Calculated properties

We ran DFT-PBEsol on a (11-20) film of InGaPAs (about 8 Å thick (on the ordered crystal's own axes), with Sb for the outermost As) and found that its electron affinity χ is 3.8 eV.